Computed values

We ran RPBE on a regular In–O bond near the Al2O3/cation-terminated In0.5Ga0.5As(001) interface (0.5 Å into the amorphous Al2O3 from interface 1, the upper cation-terminated (001) face of In0.5Ga0.5As against Al2O3, total charge 0, reaction: among the atoms of In-O + HF, a step that breaks In-O and F-H and forms O-H) (remark: one path at one site in one model; a more direct path may be much lower; not checked against measurements) and found that its E_a,fwd is 0.04 eV and its barrier height for the reverse reaction is 1.14 eV. When the etch step (*N)2(*NH)SiF + H2O(g) → (*N)2SiF(OH)···*NH2 (H2O adding across the Si-N back bond (to *NH)) on a-Si3N4 (NH2 areal density = 4.3 nm⁻², NH areal density = 4.3 nm⁻²) (Si bound before reaction to one F (1.61 Å) and three N (1.70, 1.78 and 1.82 Å), 1.16 nm² in-plane cell) is calculated with r2SCAN+rVV10 (remark: this method missed its lab check on barriers; its edge-sharing tetrahedra may be unusually reactive; one patch of a glass that a learned potential made; one site of one small amorphous model; the surface is metastable, as it has a lower form), the E_a (from the adsorbed state) is 2.25 eV and the saddle-point energy relative to the separated-reactant asymptote is 1.54 eV.